{"compound": "Si(100)-(2×1), with one H on each dimer atom versus amorphous SiO2 with 4.1 OH per nm²", "system": "initial uptake of HfCl4 after the inhibitor trimethoxy(propyl)silane (100 Pa; a layer with a one-molecule gap in each cell wherever it stays), precursor at 10 Pa", "method": "transition-state theory on rev-vdW-DF2//r2SCAN+rVV10 (no better than guessing on published processes)", "remark": "this method missed its lab check on sticking probabilities; first steps on ideal surfaces, not a film's selectivity; one patch of a glass that a learned potential made; the limits are for a further step that takes 1 s or no time; the slab has a lower form; this approach missed its lab check on selectivity", "lower bound on log10 of the ratio of the uptake rate on H-terminated Si to that on SiO2 at 150 °C": -19.7, "lower bound on log10 of the ratio of the uptake rate on H-terminated Si to that on SiO2 at 250 °C": -16.4, "lower bound on log10 of the ratio of the uptake rate on H-terminated Si to that on SiO2 at 350 °C": -13.8, "upper limit at 150 °C of log10(uptake rate on H-terminated Si / uptake rate on SiO2)": -13.4, "upper limit at 250 °C of log10(uptake rate on H-terminated Si / uptake rate on SiO2)": -11.3, "upper limit at 350 °C of log10(uptake rate on H-terminated Si / uptake rate on SiO2)": -9.5}